With r2SCAN+rVV10, we obtain for Bi_6 supported on non-terminated Ge(100) with a p(2×2) buckled-dimer structure (most stable configuration found, no reaction with the surface) (remark: this method missed its lab check) a binding energy per atom against free atoms (positive if bound) of 2.98 eV, an energy to split into adsorbed clusters of 4 and 2 atoms of 0.15 eV and an energy to split into adsorbed clusters of 3 and 3 atoms of 1.22 eV.
With HSE06+D3(BJ)//r2SCAN+rVV10, we obtain for the Mg_4 cluster on α-cristobalite SiO2(101) (2.4 OSiMe3/nm², 2.4 OH/nm²) (most stable configuration found, no reaction with the surface) (remark: the same calculation in r2SCAN+rVV10 missed its lab check) a binding energy per atom against free atoms (positive if bound) of 0.49 eV.